Computed values

NH/Rh(100), 1.16 nm² cell; rev-vdW-DF2 (remark: the surface itself rearranges); mean reaction energy per adsorbate for forming the adlayer from NH$_{3}$(g) and H$_{2}$(g), at 12.0 nm⁻²: 0.30 eV; mean reaction energy per adsorbate for forming the adlayer from NH$_{3}$(g) and H$_{2}$(g), at 13.8 nm⁻²: 0.37 eV
initially bare GaAs(110), after adsorbing 1.5 H per nm², removal of one surface atom as GaH(g), 1.35 nm² cell; HSE06//r2SCAN+rVV10 (remark: not checked against measurements; an upper bound); energy cost of removal at the easiest site found, with any ligands abstracted from the surface: 3.42 eV
MoP in P$\bar{6}$m2, Zr diffusion via vacancies, on Mo's site, paired with a vacancy of Mo; PBEsol on r2SCAN geometries (remark: the same calculation in r2SCAN missed its lab check; a structure wasn't relaxed in its final electronic state); Q at fixed vacancy concentration: 4.11 eV
amorphous In-Ga oxide (In:Ga = 1:2), O atom (bonded to 3 Ga; 2.54 Å from the defect) at an O vacancy holding one H (charge +1; as H on metal; the missing O was bonded to 1 In and 2 Ga; nearest metals Ga at 1.9 Å, In at 2.2 Å, Ga at 2.3 Å, Ga at 3.1 Å and Ga at 3.7 Å); r2SCAN (remark: not checked against measurements; a learned potential made the glass; without the cell's charged background, about 0.2 eV higher per unit of positive charge; with the core hole its sign may differ); initial-state O 1s core-level shift (CLS) from the mean O binding energy in the defect-free film: 0.59 eV; initial-state ΔBE(O 1s) vs. the same atom without the defect: 0.19 eV